Computed values

Compound, Symmetry, Method, Result
Fe2RhO6, P42/mnm, r2SCAN+U, interband ε2 (0.5 eV) 31; interband ε2 (0.75 eV) 19; interband ε2 (1 eV) 15; interband ε2 (1.25 eV) 13; interband ε2 (1.5 eV) 11; interband ε2 (2 eV) 10
CsCuSc2S4, Cmcm, r2SCAN shifted to the HSE06 gap, calculated onset above band gap 0.12 eV; onset of direct absorption at 10 per μm 2.83 eV; direct absorption at 589 nm 1.9 per μm; efficiency of an ideal solar cell 0.5 μm thick by direct absorption 20.0 %
Ca2PdAu3In2, P3m1, r2SCAN, shear modulus 27.7 GPa; Young's modulus 74.3 GPa; Poisson ratio 0.34; density 9.59 g/cm³; hydrostatic bulk modulus 76.7 GPa; universal anisotropy index 0.22
Sr2AgIn8, P4/mmm, r2SCAN, colour CIELAB (L*) 91; colour CIELAB (a*) 0.00; colour CIELAB (b*) 1; colour CIELAB (C*) 1